Th<sub>2</sub>N<sub>2</sub>Se in P-3m1, S replacing Se (SSe), 1 in 6
functional: HSE06
calculated widest gap near the Fermi level: 2.388 eV
calculated gap between filled and empty levels: 2.388 eV